First-principles data

We ran revPBE on a neutral N vacancy (next to 3 Ga and 1 In) in InGaN2 in R3m, rhombohedral (28-atom cell, from the pure elements) (remark: doubtful: it includes the strain energy of another functional's geometry) and found that its E_f is 2.07 eV.

When a neutral C interstitial in fluorite-type Al2Cu in Fm-3m (24-atom cell, Al-rich) is calculated with AM05 (remark: doubtful: it includes the strain energy of another functional's geometry), the E_f is 2.94 eV.